1. fluorite O2Pu, P_O, x_P = 6.25%: PBEsol total spin magnetic moment of the cell 31 Bohr magnetons, highest spin magnetic moment among all atomic sites 3.681 Bohr magnetons
2. AgSr4 (R-3m), Au_Ag, 1 in every 7 substituted: HSE03 DOS near EF (about ±0.4 eV) 0.947 states/eV per atom
3. CaSn2Te3, (001) film, about 13 Å thick ({110} on the underlying cubic axes): optB88-vdW calculated VBM–CBM gap 0.24 eV
4. ClErO3Se(010) (Pnma), thickness t = 6.9 Å: TASK magnetization M 0.50 μ_B/atom